Simulation summary

Zr5Ti3Cd4Au4 (Pm) / PET-OMat-S (machine-learned potential) / atomic volume 20.1 Å^3/atom
Ni6Sc2Si (C2/m), (110) facet, film thickness 8.6 Å / r2SCAN+rVV10 / E_surf 2.50 J/m²
Ca6HfS8 (Fm-3m) / r²SCAN / E_f -2.34 eV atom⁻¹
BGa3N2P2 (P3m1), (11-20) facet, film thickness 8.3 Å / WC / calculated minimum direct energy gap 0.747 eV
Ga4GeSe7 (Pc) / r²SCAN / unit-cell parameter a 7.564 Å / unit-cell parameter b 6.780 Å / lattice parameter c 13.12 Å
Co4FeNiRu4 (P4/m) / TM / density of states within about 0.4 eV of the Fermi energy 1.193 states/eV per atom / spin polarization near the Fermi level -3.92 % / largest atomic spin magnetic moment 2.688 μ_B
CoRuTa (P6_3/mmc), neutral tantalum vacancy (V_{Ta}), 36-atom supercell / r²SCAN / average outward displacement of the defect's nearest neighbors -0.253 Å / maximum host-atom displacement 1.380 Å
gamma′-trinickel aluminide (Pm-3m), lead on the nickel site (Pb_{Ni}), 8.33% Pb substitution / r²SCAN / avg. dopant–NN distance (12 neighbors) 2.653 Å / volume change per atom 7.474 %
AlCCrHf (P-6m2) / rev-vdW-DF2 / density of states within about 0.4 eV of the Fermi energy 0.598 states/eV per atom / spin polarization near the Fermi level 23.63 % / largest atomic spin magnetic moment 1.554 μ_B
AlMnSi (P4/nmm), (001) facet, film thickness 22.8 Å / v2-sregTM / work function φ 4.73 eV
Ca6NbO8 (I4/mmm), neutral interstitial carbon (C_{i}), 30-atom supercell / GGA-PBEsol / density of states within about 0.4 eV of the Fermi energy 0.008 states/eV per atom
BIr6Zr2 (Fm-3m), (111) facet, film thickness 4.6 Å / r²SCAN / density of states within about 0.2 eV of the Fermi energy 0.659 states/eV per atom